{"formula": "ferroelectric LiNbO3", "sg": "R3c", "case": "point defect Cl_O, 1 in every 24 substituted", "xc": "r²SCAN", "net spin moment of the cell [μB]": 1, "largest spin moment on one atom [μB]": 0.201}
{"formula": "Li8CeO6", "sg": "R-3", "case": "point defect V_O[0], periodic cell with 30 atoms", "xc": "DFT-LDA", "remark": "doubtful", "net spin moment of the cell [μB]": 0.112, "largest spin moment on one atom [μB]": 0.175}
{"formula": "Cu2InAlO4", "sg": "P-3m1", "case": "point defect Mg_Cu, 1 in every 8 substituted", "xc": "HSEsol", "remark": "doubtful", "net spin moment of the cell [μB]": 0.500, "largest spin moment on one atom [μB]": 0.047}
{"formula": "InGaS2", "sg": "P-3m1", "case": "point defect As_S (next to 3 Ga), 25% As doping", "xc": "r2SCAN+D3(BJ)", "remark": "doubtful", "net spin moment of the cell [μB]": 0.177, "largest spin moment on one atom [μB]": 0.049}
{"formula": "Li16Nb2N8O", "sg": "R-3", "case": "point defect V_Li[0] (next to 6 Li, 3 N and 1 O), periodic cell with 27 atoms", "xc": "GGA-PBEsol", "net spin moment of the cell [μB]": 0.998, "largest spin moment on one atom [μB]": 0.137}
{"formula": "trigonal Se", "sg": "P3121", "case": "neutral H interstitial, 27-atom cell", "xc": "PBE+D3(BJ)", "remark": "doubtful: it relaxed to a cell whose proportions differ from the given one's by over 8%", "net spin moment of the cell [μB]": 0.333, "largest spin moment on one atom [μB]": 0.079}
{"formula": "GeSi2N4", "sg": "Pm", "case": "point defect V_Si[0] (site 3 of 4), periodic cell with 28 atoms", "xc": "PBE+D3(BJ)", "remark": "doubtful: the moment doesn't fit the electron count, so bands are partly filled on this k-mesh", "net spin moment of the cell [μB]": 2.561, "largest spin moment on one atom [μB]": 0.636}
{"formula": "ZrTiO4", "sg": "P2_1", "case": "point defect Nb_Ti, 1 in every 4 substituted", "xc": "LAK", "net spin moment of the cell [μB]": 1, "largest spin moment on one atom [μB]": 0.356}